First-principles data

When C28H24CoN6O8 [#2] is calculated with r²SCAN+rVV10, the magnetization is 0.052 T.